{"formula": "Ti2IrAl8", "sg": "P4/mmm", "xc": "r²SCAN+D3(BJ)-ATM", "electronic density of states near the Fermi level (within about 0.4 eV) [states/eV per atom]": 0.423}
{"formula": "Ti2Ir2Au", "sg": "P4/mbm", "case": "Au_Ir[0], 30 atoms/cell", "xc": "HSE06", "electronic density of states near the Fermi level (within about 0.4 eV) [states/eV per atom]": 0.409}
{"formula": "Ag7InSn2", "sg": "C2/m", "xc": "PBEsol", "electronic density of states near the Fermi level (within about 0.4 eV) [states/eV per atom]": 0.298, "highest zone-center phonon frequency of the computed cell [cm-1]": 145.1, "ΔH_mix relative to Ag7Sn3 (C2/m) and Ag7In3 (C2/m) [meV atom⁻¹]": 3.124}
{"formula": "CuSn2Sb3", "sg": "Cc", "case": "Ge substituting for Sn (site 2 of 2), 1 in 12", "xc": "GAM", "electronic density of states near the Fermi level (within about 0.4 eV) [states/eV per atom]": 0.145}
{"formula": "Y2HfN3", "sg": "I4/mmm", "xc": "optB88-vdW", "electronic density of states near the Fermi level (within about 0.4 eV) [states/eV per atom]": 0.181}
{"formula": "MnNi5P", "sg": "P4/mmm", "case": "Ni_P[0], 28 atoms/cell", "xc": "HSE06", "electronic density of states near the Fermi level (within about 0.4 eV) [states/eV per atom]": 0.299, "DOS spin polarization near EF [%]": -12.39, "net magnetic moment of the simulation cell (spin only) [Bohr magnetons]": 26.27, "max. atomic spin moment ms [Bohr magnetons]": 4.046}
{"formula": "Nb3SnS8", "sg": "Cm", "xc": "MS-PBEl", "remark": "doubtful: the average over energy may be far from the value at the Fermi level itself, and can even change the other way", "electronic density of states near the Fermi level (within about 0.4 eV) [states/eV per atom]": 0.589}
{"formula": "cobalt monoboride", "sg": "Cmcm", "xc": "LDA", "electronic density of states near the Fermi level (within about 0.4 eV) [states/eV per atom]": 0.463}
{"formula": "SrMg2PtGe", "sg": "I4mm", "case": "In_Mg, 1 of 10 replaced", "xc": "r2SCAN", "electronic density of states near the Fermi level (within about 0.4 eV) [states/eV per atom]": 0.389}
{"formula": "TaNb2Mo5", "sg": "I4/mmm", "xc": "PBEsol", "electronic density of states near the Fermi level (within about 0.4 eV) [states/eV per atom]": 0.567}
{"formula": "L10 NiPt", "case": "Zn_Ni, 1 of 16 replaced", "xc": "r2SCAN", "electronic density of states near the Fermi level (within about 0.4 eV) [states/eV per atom]": 0.991, "DOS spin polarization near EF [%]": -59.20, "net magnetic moment of the simulation cell (spin only) [Bohr magnetons]": 19.43, "max. atomic spin moment ms [Bohr magnetons]": 1.022}
{"formula": "Ni8P", "sg": "I4/mmm", "case": "Pt substituting for Ni (next to 11 Ni and 1 P), 1 in 24", "xc": "LDA", "electronic density of states near the Fermi level (within about 0.4 eV) [states/eV per atom]": 1.429, "DOS spin polarization near EF [%]": -21.25, "net magnetic moment of the simulation cell (spin only) [Bohr magnetons]": 5.638, "max. atomic spin moment ms [Bohr magnetons]": 0.321}
{"formula": "Pd3PtGe2", "sg": "C2/c", "case": "Bi substituting for Ge, 1 in 8", "xc": "HSE06", "electronic density of states near the Fermi level (within about 0.4 eV) [states/eV per atom]": 0.228}
{"formula": "MgLa2Ni4Ge3", "sg": "P-4m2", "case": "Ni_La[0], 30 atoms/cell", "xc": "LDA", "electronic density of states near the Fermi level (within about 0.4 eV) [states/eV per atom]": 0.707}
{"formula": "Zr5O8", "sg": "R-3m", "xc": "BLYP", "electronic density of states near the Fermi level (within about 0.4 eV) [states/eV per atom]": 0.226}
{"formula": "LaPdCd", "sg": "P31m", "case": "neutral Pd interstitial, 27-atom cell", "xc": "r²SCAN+SOC", "electronic density of states near the Fermi level (within about 0.4 eV) [states/eV per atom]": 0.632}
{"formula": "Pt4AuCu", "sg": "P4/mmm", "case": "V_Au[0], 24 atoms/cell", "xc": "r2SCAN", "electronic density of states near the Fermi level (within about 0.4 eV) [states/eV per atom]": 1.089}
{"formula": "manganese", "sg": "I-43m", "case": "Cu_Mn (site 1 of 4), 1 of 29 replaced", "xc": "BEEF-vdW", "electronic density of states near the Fermi level (within about 0.4 eV) [states/eV per atom]": 1.176, "DOS spin polarization near EF [%]": 5.26, "net magnetic moment of the simulation cell (spin only) [Bohr magnetons]": 5.462, "max. atomic spin moment ms [Bohr magnetons]": 2.227}
{"formula": "CoNi3GeSi3", "sg": "Pmm2", "case": "Ag substituting for Ni (10-fold site), 1 in 12", "xc": "PBEsol", "electronic density of states near the Fermi level (within about 0.4 eV) [states/eV per atom]": 0.234}
{"formula": "Hf4Ti2OsRu", "sg": "P4/mmm", "xc": "SCAN", "electronic density of states near the Fermi level (within about 0.4 eV) [states/eV per atom]": 1.068}
{"formula": "Pt12Pd3Ga", "sg": "P4/mmm", "case": "V_Pd[0] (site 1 of 2), 32 atoms/cell", "xc": "PBEsol", "electronic density of states near the Fermi level (within about 0.4 eV) [states/eV per atom]": 1.162}
{"formula": "Mg2YCu2Ge2", "sg": "R-3m", "xc": "r²SCAN+rVV10+SOC", "electronic density of states near the Fermi level (within about 0.4 eV) [states/eV per atom]": 0.189}
{"formula": "2Ha-tantalum diselenide", "case": "Zr_Ta, 12.5% Zr-doped", "xc": "rVV10", "remark": "doubtful: the cells may differ in a second way, such as a distortion that only some of them made, so their differences needn't come from the stated change", "electronic density of states near the Fermi level (within about 0.4 eV) [states/eV per atom]": 0.634}
{"formula": "Mo4CoNi3Ge4", "sg": "Pm", "xc": "r2SCAN", "electronic density of states near the Fermi level (within about 0.4 eV) [states/eV per atom]": 0.709, "ΔH_mix relative to MoCoGe (Pnma) and MoNiGe (Pnma) [meV atom⁻¹]": 3.871}
{"formula": "YAgAl2", "sg": "C2/m", "case": "V_Y[0] (16-fold site), 36 atoms/cell", "xc": "r²SCAN+rVV10", "electronic density of states near the Fermi level (within about 0.4 eV) [states/eV per atom]": 0.455}
{"formula": "Hf5Nb3In4", "sg": "Cm", "xc": "HSE06", "remark": "doubtful: the average over energy may be far from the value at the Fermi level itself, and can even change the other way", "electronic density of states near the Fermi level (within about 0.4 eV) [states/eV per atom]": 0.561}
{"formula": "HfPtGe", "sg": "P31m", "case": "Co substituting for Pt, 1 in 9", "xc": "r²SCAN+SOC", "remark": "doubtful: the cells may differ in a second way, such as a distortion that only some of them made, so their differences needn't come from the stated change", "electronic density of states near the Fermi level (within about 0.4 eV) [states/eV per atom]": 0.376}
{"formula": "Pd2In3", "sg": "P-3m1", "case": "Re substituting for Pd, 1 in 12", "xc": "HISS", "remark": "doubtful", "electronic density of states near the Fermi level (within about 0.4 eV) [states/eV per atom]": 0.273}
{"formula": "Li2Tl", "sg": "Cmcm", "case": "Ag_Tl, 1 of 12 replaced", "xc": "r²SCAN+SOC", "electronic density of states near the Fermi level (within about 0.4 eV) [states/eV per atom]": 0.279}
{"formula": "MoIr3", "sg": "P63/mmc", "xc": "r²SCAN+rVV10", "electronic density of states near the Fermi level (within about 0.4 eV) [states/eV per atom]": 0.586}
{"formula": "Sr3CaAg4", "sg": "P4/mmm", "xc": "HSE06", "electronic density of states near the Fermi level (within about 0.4 eV) [states/eV per atom]": 0.633}
{"formula": "Ba2MgAl7", "sg": "P-4m2", "case": "Pb substituting for Mg, 1 in 4", "xc": "PBEsol", "electronic density of states near the Fermi level (within about 0.4 eV) [states/eV per atom]": 0.304}